Computed values

We ran hybrid DFT (HSE06) on Ni2PdPt(11-20) [R3m] (4.0 Å thick film) and found that its theoretical VBM–CBM gap is 0.00 eV.
When Cu4GaTe5 [R3m] is calculated with hybrid DFT (HSE06), the theoretical VBM–CBM gap is 0.00 eV.
When Hf3ZrPd2 [P4mm] is calculated with hybrid DFT (HSE06), the theoretical VBM–CBM gap is 0.00 eV.
We ran hybrid DFT (HSE06) on Pd4Nb(100) [I4/m] (6.2 Å thick film) and found that its theoretical VBM–CBM gap is 0.00 eV.